Sc$_{3}$NiAu$_{2}$(10$\bar{1}$0) surface (P$\bar{3}$m1, trigonal), film 12.1 angstroms in thickness by DFT (r2SCAN) => nearest-neighbor distance averaged over all atoms 2.713 Å, slab thickness between the outermost nuclei 10.77 Å, shortest interatomic distance d$_{min}$ 2.488 Å
YAuSi(11$\bar{2}$0) surface (P6$_{3}$mc, hexagonal), film 8.5 angstroms in thickness by PET-OMAD-S (machine-learned potential) => specific surface energy 1.46 J m-2
Fr5RbH2Cl4 (P3m1), far pair by r²SCANh => calculated width of the largest electronic gap close to E$_{F}$ 3.633 eV, calculated energy separation between the highest filled and lowest empty states 3.633 eV
Sr5Ga2Bi (Fmmm), Al substituting for Ga, 1 in 8 by hybrid DFT (HSE06) => electronic DOS in a window of about ±0.4 eV centered on the Fermi energy 0.698 states/eV per atom
ordered Ta$_{0.5}$Nb$_{0.5}$Zn$_{3}$ (P4/mmm, tetragonal) by hybrid DFT (HSE06) => calculated E$_{g}$ 0.00 eV
CaAg$_{5}$F$_{8}$ (I$\bar{4}$, tetragonal), C substitutional on F (C$_\text{F}$) (2-fold site), 1-in-16 replacement by hybrid DFT (HSE06) => substitution energy 5.32 eV
W2MoS4Se2 (P-6m2), Cr substituting for Mo, 1 in 4 by DD-RSH-CAM => calculated width of the largest electronic gap close to E$_{F}$ 1.441 eV, calculated energy separation between the highest filled and lowest empty states 1.441 eV
NbV2Ga3F18 (P-1) by WC (remark: doubtful: it includes the strain energy of another functional's geometry) => formation energy -2.68 eV/atom
Hf$_{2}$TiSe$_{6}$ (P$\bar{3}$1m, trigonal), 2D sheet, 2-layer stack by MS1 => valence band maximum below the vacuum level 5.53 eV
Al5P2Sb3 (I-4m2), neutral Cu interstitial, 50-atom cell, from the pure elements by DFT-PBEsol => E$_{form}$ 1.37 eV
auricupride (AuCu$_{3}$), Ge substitutional on Au (Ge$_\text{Au}$), 1-in-8 replacement by hybrid DFT (HSE06) => electronic DOS in a window of about ±0.4 eV centered on the Fermi energy 0.226 states/eV per atom
Ni$_{7}$Ge (P$\bar{6}$m2, hexagonal) by hybrid DFT (HSE06) (remark: doubtful: the run may have ended in a false, metastable or unconverged electronic or spin state) => total spin magnetic moment of the cell 8.888 μB